According to SevenNet-0 (machine-learned potential), RbK2ReO4 (I-4) (-0.8% biaxial strain in the (001) plane) has an energy relative to the unstrained cell of 0.407 meV/atom and a mean in-plane stress, positive in tension of -0.388 GPa.